Simulation summary

methyl-terminated amorphous SiO2 with residual OH (2.8 Si-CH3 and 1.4 OH per nm²), a model of SiOCH, reaction O-[C3H9Si]* + Si(OH)(OtBu)3 → O-Si(OtBu)3* + [C3H9Si]OH (Si(OH)(OtBu)3 = tris(tert-butoxy)(hydroxy)silane) at a full inhibitor layer of (dimethylamino)trimethylsilane (bound by SiMe3(NMe2) + H* → SiC3H9* + C2H7N; 0.7 per nm²), supercell area 1.45 nm², p_gas = 10 Pa by transition-state theory on r2SCAN+rVV10 (remark: not checked against measurements; a higher saddle may lie on the way; from a constrained structure, not a true saddle; one patch of a glass that a learned potential made; the slab may have a lower form; with estimated vibrations) → log10(net TOF / s⁻¹) at 150 °C, without competing reactions -32.4, log10(net TOF / s⁻¹) at 250 °C, without competing reactions -26.9, log10(net TOF / s⁻¹) at 350 °C, without competing reactions -23.2
bare Cu(111), reaction Ru(chd)(CO)3 → Ru(chd)(CO)2* + CO* (Ru(chd)(CO)3 = tricarbonyl(1,3-cyclohexadiene)ruthenium) at a full inhibitor layer of 3-hexyne (bound by hexyne → C6H9* + ½ H2; 2.7 per nm²), 1.48 nm² cell, gas at 10 Pa by transition-state theory on r2SCAN+rVV10 (remark: not checked against measurements; the product can fall back, so it assumes a further step that takes 1 s; with estimated vibrations) → log10(net TOF / s⁻¹) at 150 °C, without competing reactions -15.3, log10(net TOF / s⁻¹) at 250 °C, without competing reactions -15.0, log10(net TOF / s⁻¹) at 350 °C, without competing reactions -14.9
clean Ru(0001), reaction [C4H10O3Si]H* + Hf(NMe2)4 → [C4H10O3Si]Hf(NMe2)3* + HNMe2 (Hf(NMe2)4 = tetrakis(dimethylamido)hafnium) at a full inhibitor layer of butyltrihydroxysilane (bound by Si(nBu)(OH)3 → SiC4H11O3* + ½ H2; 5.1 per nm²), less one molecule per cell,, supercell area 1.57 nm², p_gas = 10 Pa by transition-state theory on optB88-vdW//r2SCAN+rVV10 (remark: not checked against measurements; a product has no bond to the surface, and might desorb; the reference layer relaxed to a lower form; with estimated vibrations) → log10(net TOF / s⁻¹) at 150 °C, without competing reactions -5.3, log10(net TOF / s⁻¹) at 250 °C, without competing reactions -5.5, log10(net TOF / s⁻¹) at 350 °C, without competing reactions -5.7
clean Co(0001), reaction RuCp2 → Ru(C5H5)* + C5H5* (RuCp2 = bis(cyclopentadienyl)ruthenium), supercell area 0.84 nm², p_gas = 10 Pa by transition-state theory on r2SCAN+rVV10 (remark: this method missed its lab check on sticking probabilities; a higher saddle may lie on the way; crowded by its periodic images; the adsorbed molecule has a nearly broken bond; the product can fall back, so it assumes a further step that takes 1 s) → log10(net TOF / s⁻¹) at 150 °C, without competing reactions 1.4, log10(net TOF / s⁻¹) at 250 °C, without competing reactions 3.4, log10(net TOF / s⁻¹) at 350 °C, without competing reactions 3.7, log10(net TOF / s⁻¹) at 450 °C, without competing reactions 2.5
a-Al2O3 with 7.2 F/nm², reaction [C6H6N]H* + Hf(NMe2)4 → [C6H6N]Hf(NMe2)3* + HNMe2 (Hf(NMe2)4 = tetrakis(dimethylamido)hafnium) at a full inhibitor layer of aniline (bound by aniline → aniline*; 0.9 per nm²), supercell area 1.11 nm², p_gas = 10 Pa by transition-state theory on optB88-vdW//r2SCAN+rVV10 (remark: not checked against measurements; an unconfirmed saddle; one patch of a glass that a learned potential made; the slab has a lower form; with estimated vibrations) → log10(net TOF / s⁻¹) at 150 °C, without competing reactions 4.1, log10(net TOF / s⁻¹) at 250 °C, without competing reactions 4.1, log10(net TOF / s⁻¹) at 350 °C, without competing reactions 3.9
a-MoO3 (4.1 OH nm⁻²), modelling the native oxide of molybdenum, bearing the surface product of O-H* + MoOF4 → O-MoOF3* + HF, reaction MoOF3* + H2 → MoHF3(OH)*, supercell area 1.46 nm², p_gas = 10 Pa by transition-state theory on r2SCAN+rVV10 (remark: not checked against measurements; from a constrained structure, not a true saddle; one patch of a glass that a learned potential made; the precursor's own reaction is doubtful; the product can fall back, so it assumes a further step that takes 1 s; with estimated vibrations) → log10(net TOF / s⁻¹) at 150 °C, without competing reactions -22.3, log10(net TOF / s⁻¹) at 250 °C, without competing reactions -20.0, log10(net TOF / s⁻¹) at 350 °C, without competing reactions -18.4, log10(net TOF / s⁻¹) at 450 °C, without competing reactions -17.3
amorphous HfO2 with 6.7 OH per nm², carrying the product of WCl5 → WCl4* + Cl*, reaction WCl4* + H2 → WHCl3* + HCl, 1.19 nm² cell, gas at 10 Pa by transition-state theory on ωB97M-V//r2SCAN+rVV10 (remark: not checked against measurements; one patch of a glass that a learned potential made) → log10(net TOF / s⁻¹) at 150 °C, without competing reactions -13.9, log10(net TOF / s⁻¹) at 250 °C, without competing reactions -10.8, log10(net TOF / s⁻¹) at 350 °C, without competing reactions -8.6, log10(net TOF / s⁻¹) at 450 °C, without competing reactions -7.1
O-precovered W(110) (θ = 0.5 ML, threefold hollows, 2×1 structure), reaction Hf(NMe2)4 → C8H23HfN4* + H* (by C-H scission, on the surface's metal atoms; Hf(NMe2)4 = tetrakis(dimethylamido)hafnium) at a full inhibitor layer of aniline (bound by aniline → C6H6N* + ½ H2; 3.5 per nm²), supercell area 1.70 nm², p_gas = 10 Pa by transition-state theory on rev-vdW-DF2//r2SCAN+rVV10 (remark: not checked against measurements; a product has no bond to the surface, and might desorb; assumes that the H is carried off; with estimated vibrations) → log10(net TOF / s⁻¹) at 150 °C, without competing reactions -23.2, log10(net TOF / s⁻¹) at 250 °C, without competing reactions -20.1, log10(net TOF / s⁻¹) at 350 °C, without competing reactions -18.0